SOGGA gives Sc₄Rh₂AuCu intermetallic (R3̄m, no. 166) a DOS near E_F (about ±0.2 eV) of 0.612 states/eV per atom.

GGA-PBEsol predicts that the (010) facet of La₅RuSn₂ intermetallic (Pbam, no. 55) (film 12.5 angstroms in thickness) has a DOS near E_F (about ±0.2 eV) of 0.981 states/eV per atom.

DFT-LDA predicts that a sheet of Mo4ReS9Te (Cm) (1 layer) has a DOS near E_F (about ±0.2 eV) of 0.446 states/eV per atom and a maximum atom-resolved spin moment of 0.000 μ_B.

DFT-LDA predicts that the (001) facet of titanium molybdenum carbide (Ti₃MoC₃) (Cmcm, no. 63) (film 8.6 angstroms in thickness) has a DOS near E_F (about ±0.2 eV) of 0.294 states/eV per atom.

r²SCAN predicts that the (100) surface of MgYSn2 (I4/mmm) (4.5 Å film) (remark: doubtful) has a DOS near E_F (about ±0.2 eV) of 0.976 states/eV per atom.

HSE gives the (100) facet of Ta₃Mo₅ intermetallic (I4/mmm, no. 139) (film 9.0 angstroms in thickness) a DOS near E_F (about ±0.2 eV) of 0.589 states/eV per atom.

HSE predicts that the (100) facet of ScPtCu intermetallic (I4mm, no. 107) (film 8.4 angstroms in thickness) has a DOS near E_F (about ±0.2 eV) of 0.287 states/eV per atom.

HSE gives the (100) surface of SrPt2ZnGe (I-4m2) (8.7 Å film) (remark: doubtful) a DOS near E_F (about ±0.2 eV) of 0.337 states/eV per atom.

optB88-vdW gives TiHfCN (P4/mmm) a DOS near E_F (about ±0.2 eV) of 0.296 states/eV per atom and a mean Fermi velocity ⟨v_F⟩ of 6.640 10⁵ m/s.

r²SCAN+rVV10 predicts that CoPS₃ (cobalt phosphorus trisulfide) (C2/m, no. 12) has a DOS near E_F (about ±0.2 eV) of 0.529 states/eV per atom.

vdW-DF-C09 gives the (101̄1) facet of Ti₇Co₆ intermetallic (R3̄m, no. 166) (film 8.3 angstroms in thickness) a DOS near E_F (about ±0.2 eV) of 1.385 states/eV per atom.

r²SCAN gives the (0001) facet of VAu₃ intermetallic (P6₃/mmc, no. 194) (film 6.9 angstroms in thickness) (remark: not the ground state) a DOS near E_F (about ±0.2 eV) of 0.693 states/eV per atom, a spin polarization near the Fermi level of 52.82 % and a maximum atom-resolved spin moment of 2.676 μ_B.

DFT-LDA predicts that the (100) surface of BaMg2Ge2 (I4/mmm) (4.6 Å film) has a DOS near E_F (about ±0.2 eV) of 0.263 states/eV per atom.

r²SCAN predicts that InBSb₂ (P3m1, no. 156) has a DOS near E_F (about ±0.2 eV) of 0.203 states/eV per atom and a mean Fermi velocity ⟨v_F⟩ of 4.392 10⁵ m/s.

GGA-PBEsol predicts that the (001) facet of scandium chromium carbide (Sc₂CrC₂) (C2/m, no. 12) (film 11.0 angstroms in thickness) has a DOS near E_F (about ±0.2 eV) of 0.610 states/eV per atom.

HSE gives the (110) facet of iron aluminum silicide (Fe₄Al₃Si) (P4/mmm, no. 123) (film 4.0 angstroms in thickness) a DOS near E_F (about ±0.2 eV) of 0.234 states/eV per atom and a maximum atom-resolved spin moment of 2.951 μ_B.